Computed values

GaNi₂Sc₃ [P4/mmm, No. 123] / r2SCAN / lattice parameter a 3.181 Å / c-axis lattice parameter 9.857 Å / ρ 5.362 g/cm³ / nearest-neighbor distance averaged over all atoms 2.749 Å / shortest interatomic distance d_min 2.710 Å